Calculated properties

At the DD-RSH-CAM level, Hf2GeSiO8 (#10) shows a calculated smallest direct gap of 4.762 eV.

At the HSE06 level, Fe6GaAl (P4/mmm) (remark: doubtful: it relaxed to a cell whose proportions differ from the given one's by over 8%) shows a volume of 13 Å³ per atom.